HSE06 hybrid DFT run on tetragonal Li2MnSiTe4 in I-42m finished: conduction-band effective mass = 0.80 m₀
DFT (PBEsol) run on K2NiF4-type Ca2GeO4 in I4/mmm finished: conduction-band effective mass = 0.44 m₀
r²SCAN+D3(BJ) run on monoclinic C2H8FN4O4P in Cc, -0.5% uniaxial strain parallel to [001] (remark: doubtful) finished: conduction-band effective mass = 3.40 m₀
r2SCAN meta-GGA run on RbMgCuTe2 in I-4m2 finished: conduction-band effective mass = 0.20 m₀